DFT results

Calculations on the reaction EtOH → OEt* + H* (by O-H scission, opening one of the surface's Si-Si bonds; EtOH = ethanol) on silicon (100) surface, 2×1 dimer reconstruction, with one hydrogen atom on each dimer atom (1.18 nm² cell) with r2SCAN+rVV10 yield a H–Si separation at the saddle point for the bond that forms of 2.32 Å, an O–Si separation at the saddle point for the bond that forms of 1.85 Å, an O–H separation at the saddle point for the bond that breaks of 1.00 Å, a Si-Si separation in the transition state, bond broken in the reaction of 3.04 Å, a lower bound on the imaginary frequency of the transition state of 178 cm^-1 and a ZPE correction to E_TS (reference: separated reactants) of 0.00 eV.
With ωB97M(2)//PBE0-D3(BJ), we obtain for the gas-phase reaction MgCpPh → MgCp + Ph (remark: not checked against measurements) a bond dissociation enthalpy at 298 K of 306.5 kJ/mol.
Calculations on the fcc Cu(111) / 1 atomic plane of hcp Ru(0001) / fcc Cu(111) junction (listed from the bottom up, coherent, strained by up to 6.5%, close-packed rows parallel, the two leads aligned) with r2SCAN meta-GGA (remark: an idealized interface) yield an electrons lost per unit area by the lower Cu (Bader analysis, negative if gained) of 0.8 e/nm², a net areal charge of the Ru from Bader (QTAIM) partitioning of -1.6 e/nm² and an upper copper net Bader charge per unit area of 0.8 e/nm².
Calculations on the reaction CNH* → CN* + H* on Mo/N-terminated β-Mo2N(001) with RPBE//rev-vdW-DF2 (remark: the program warned about an electronic state) yield a transition-state energy relative to the adsorbed reactant of 0.85 eV.
With scalar-relativistic Hartree-Fock, we obtain for a free pair of neutral arsenic and iridium atoms (lowest electronic state found, relative to the separate atoms) (remark: not checked against measurements; lacks spin-orbit coupling, which matters here) an interaction potential at an internuclear distance of 1 Å of 202.0 eV, an interaction potential at an internuclear distance of 1.1 Å of 127.9 eV, an interaction potential at an internuclear distance of 1.2 Å of 80.54 eV, an interaction potential at an internuclear distance of 1.3 Å of 50.21 eV, an interaction potential at an internuclear distance of 1.4 Å of 31.00 eV and an interaction potential at an internuclear distance of 1.5 Å of 18.85 eV.
With r2SCAN+rVV10, we obtain for a supported Pd_5 cluster on a single layer of WSe2 (lowest form found, unreacted with the surface) (remark: this method missed its lab check) an E_b/n relative to isolated adatoms (positive = attractive) of 0.43 eV, a single-atom removal energy, referenced to an isolated adatom on the surface of 0.78 eV, an E_b = (E_slab + n E_atom − E_cluster/slab)/n of 2.68 eV and an energy to split into supported clusters of 3 and 2 atoms of 1.33 eV.
With B2GP-PLYP-D3(BJ)//ωB97X-D3(BJ), we obtain for the gas-phase dissociative electron attachment e⁻ + SiH2(nPr) → SiH(nPr)⁻ + H (remark: not checked against measurements) a thermodynamic threshold energy at 0 K of 2.15 eV.
With ωB97M(2)//PBE0-D3(BJ), we obtain for the gas-phase reaction SeHF → SeH + F a bond dissociation enthalpy at 298 K of 322.4 kJ/mol.
Calculations on a complex of a gallium monovacancy and an interstitial hydrogen atom in β-Ga2O3 (charge -1, at a 4-fold site of Ga, Cs symmetry, local vibrational mode: the highest of 2, mainly a stretch of O-H) with r2SCAN meta-GGA yield a ν_anh(0→1) of the uncoupled mode of 3391 cm^-1, a first-overtone band position including anharmonicity of 6584 cm^-1, an anharmonic fundamental frequency with H replaced by D of 2507 cm^-1, a frequency ratio r = ω_H/ω_D including anharmonicity of 1.353 and a relative anharmonic shift from the harmonic wavenumber of -5.2 %.
Calculations on the aqueous cleavage of the Si-O bond of Si(CH3)2(OH)-OSiH3 (a cluster model of a low-k organosilicate) by HF with H3O⁺ (3 further explicit waters, etchant at 1 mol/L, its parts already together, direct path with no adduct) with ωB97M-V/C-PCM//B3LYP-D4 (remark: this method missed its lab check; the change with temperature is unreliable) yield a log10 of the reaction rate per bond in 1/s from the Eyring equation at 80 °C with the preassociated etchant complex at 1 M of -2.2.
With ωB97M-V/SMD//B3LYP-D4, we obtain for the aqueous cleavage of the Sn-O bond of Sn(CH3)(OH)2-OSn(OH)2CH3 (a cluster model of a tin-oxo resist) by water (helped by NH3) (3 further explicit waters, etchant at 1 mol/L, hydrolysis) (remark: this method missed its lab check; rough, as its top isn't a saddle; the metal has fewer neighbors than in many solids, so may react far more easily than its film; the metal may hold too few waters; ωB97M-V's barriers on metals are below measured ones; forms with a further bridge, which can be much lower, were left out) a ΔG‡ at 25 °C (maximum rise in G from the reactants or any prior minimum) of 25.4 kJ/mol and a lg(k/s⁻¹) per bond from Eyring theory at 25 °C and c(etchant) = 1 mol/L of 8.3.
Calculations on LaAu in Cmcm (r2SCAN structure, axes a < c < b) with DFT (PBEsol) yield a ballistic conductance per unit area across the (111) plane of 0.475 ×10¹⁵ S/m².
Calculations on the reaction NH3(g) → NH2* + H* (dissociative adsorption; NH2 goes to the Ga atom and H to the N atom) at two bonded surface atoms (bare Ga and bare N) on clean GaN(10-10), with one Al atom in the nearest like top site that isn't bonded to the site (1.32 nm² cell) with transition-state theory on HSE06-D3(BJ)//r2SCAN+rVV10 (remark: r2SCAN+rVV10 missed its lab check on barriers; a higher saddle may lie on the way; the adsorbed state is at another site) yield a log10 of the rate coefficient in s⁻¹ for crossing the barrier out of the adsorbed state at 700 °C of 7.7, a log10 of the rate coefficient in s⁻¹ for crossing the barrier out of the adsorbed state at 900 °C of 8.7 and a log10 of the rate coefficient in s⁻¹ for crossing the barrier out of the adsorbed state at 1100 °C of 9.4.
With HSE06 + one-dimensional multiphonon theory, we obtain for gallium replacing phosphorus in zinc-blende InP (net spin 3 μB at charge +1 and 2 μB at charge 0) (remark: the same atoms are lower as another defect; the spin is unsure; from an extrapolated curve; other routes probably dominate; such values missed their lab check badly, and real capture can be far faster) a direct multiphonon electron capture cross-section at 300 K, charge state +1 of 8.5e-20 cm², a direct multiphonon electron capture cross-section at 150 K, charge state +1 of 1.3e-21 cm², a direct multiphonon electron capture cross-section at 450 K, charge state +1 of 5.1e-19 cm², an electron trapping coefficient at 300 K via direct multiphonon emission, trap charge state +1 prior to capture of 3.5e-12 cm³/s and an E_a of the electron capture cross section around 300 K, defect initially in charge state +1 of 0.13 eV.
With HSE06-D3(BJ)//r2SCAN+rVV10, we obtain for the reaction C4H10O3P* + H* → C4H10 + HO3P* at a full inhibitor layer of butylphosphonic acid (bound by BuPO3H2 + OH* → PC4H10O3* + H2O; 3.4 per nm²) on amorphous SiO2 film surface with an areal OH density of 4.1/nm² (1.45 nm² cell) (remark: r2SCAN+rVV10 missed its lab check on layers' densities and losses; one patch of a glass that a learned potential made; other bonds change too; the slab has a lower form) a ΔE_rxn to the adsorbed products of 2.71 eV, a reaction energy including product desorption of 3.21 eV and an E_des of the gaseous product of 0.50 eV.
With HSE06 on r2SCAN geometries, we obtain for an O atom (bonded to 1 In and 2 Zn; to 1 In and 4 Zn without the defect; 3.76 Å from the defect) at interstitial H (charge +1; as a hydroxyl; nearest metals Zn at 2.3 Å, Zn at 2.4 Å, Zn at 2.4 Å, Zn at 2.6 Å and Zn at 2.6 Å) in a-InZnO (In:Zn = 1:3) (remark: such values missed their lab check; a learned potential made the glass) a C_Q (e²qQ/h) of ¹⁷O of 3.36 MHz.
With r2SCAN molecular dynamics, we obtain for a recoiling N atom in AlN in P63mc (wurtzite structure, bonded to 4 Al, 192-atom cell at 0 K, kicked about 3° off [11-20], 38° from pointing at a bonded neighbour, on a line that passes 0.2 Å from the N atom 3.1 Å ahead, one trajectory after a recoil of 20.6 eV) an excess potential energy over the defect-free crystal at t = 26.7 fs of 15.13 eV, an excess potential energy over the defect-free crystal at t = 40.75 fs of 16.22 eV, an excess potential energy over the defect-free crystal at t = 58.26 fs of 16.93 eV, an excess potential energy over the defect-free crystal at t = 88.86 fs of 16.32 eV, an excess potential energy over the defect-free crystal at t = 129.65 fs of 14.19 eV and an excess potential energy over the defect-free crystal at t = 194.29 fs of 14.18 eV.
Calculations on the reaction O-H* + Ru(tmm)(CO)3 → O-Ru(CO)3(tmm·H)* (Ru(tmm)(CO)3 = tricarbonyl(trimethylenemethane)ruthenium) at a full inhibitor layer of 3-hexyne (bound by hexyne + H* → C6H11*; 3.0 per nm²) on hydroxylated monoclinic ZrO2(-111), with 4.5 bridging OH per nm² (1.33 nm² cell) with optB88-vdW//r2SCAN+rVV10 (remark: not checked against measurements; a higher saddle may lie on the way) yield a transition-state level, with the zero of energy at the separated reactants of 2.89 eV, a transition-state energy relative to the adsorbed state of 3.51 eV and a transition-state destabilization by the inhibitor (positive if raised), inhibited minus uninhibited surface at their respective best sites of 2.77 eV.
Calculations on tetrakis(dimethylamido)molybdenum adsorbed on a full inhibitor layer of butanethiol (bound by BuSH → C4H9S* + ½ H2; 5.6 per nm²), less one molecule per cell, on bare TiN(100) (1.78 nm² cell) with optB88-vdW//r2SCAN+rVV10 (remark: not checked against measurements; its electronic state is in doubt; the reference layer relaxed to a lower form) yield a molecular ΔE_ads (negative for binding) of -0.95 eV.
With r2SCAN+rVV10, we obtain for the antipolar Pbca phase of ZrO2 with 6.25% of the cations replaced by La, another 3.12% by Ce and 1.56% of the O atoms removed for charge compensation (stress-free, one quasi-random Zr29La2CeO63 cell) (remark: not checked against measurements) a calculated band gap (counting any defect levels) of 2.4 eV.
Calculations on the fragmentation of an isolated TiF(NH3) molecule into TiF⁻ and NH3 upon electron attachment with ωB97M-V//ωB97X-D3(BJ) (remark: not checked against measurements; a ground state's spin is unsure) yield a thermodynamic threshold energy at 0 K of -0.10 eV.
With scalar-relativistic r2SCAN, we obtain for an isolated pair of neutral Co and Br atoms (lowest electronic state found, spin-unrestricted) a ⟨S²⟩ value at R = 0.6 Å of 0.00, a ⟨S²⟩ value at R = 0.7 Å of 0.00, a ⟨S²⟩ value at R = 0.8 Å of 0.00, a ⟨S²⟩ value at R = 0.9 Å of 0.00, a ⟨S²⟩ value at R = 1 Å of 2.00 and a ⟨S²⟩ value at R = 1.1 Å of 2.01.
With transition-state theory on rev-vdW-DF2//r2SCAN+rVV10, we obtain for the reaction N-H* + MoO2Cl2 → N-MoO2Cl* + HCl at a full inhibitor layer of benzoic acid (bound by PhCOOH + NH2* → C7H5O2* + NH3; 4.3 per nm²) on NH2/NH-terminated amorphous Si3N4 (4.3 NH2/nm², 4.3 NH/nm²) (1.16 nm² cell, gas at 10 Pa) (remark: not checked against measurements; an unconfirmed saddle; its edge-sharing tetrahedra may be unusually reactive; one patch of a glass that a learned potential made; the slab has a lower form; with estimated vibrations) an activation energy of the reaction from the adsorbed state, from the local Arrhenius slope at 400 °C of 2.46 eV, a log10 of the first-order rate constant for reaction of the adsorbed species, in s⁻¹, at 400 °C of -6.1 and a log10 of the reactive uptake coefficient at 400 °C of -21.1.
Calculations on AlMe3 adsorbed on amorphous Ta2O5 with 4.7 OH per nm² (coverage 0.79 per nm², intact) with RPBE-D3//r2SCAN+rVV10 (remark: not checked against measurements; one small patch, and a learned potential made the glass; the surface is metastable, as it has a lower form) yield an adsorption energy relative to ½ Al2Me6 of -1.25 eV.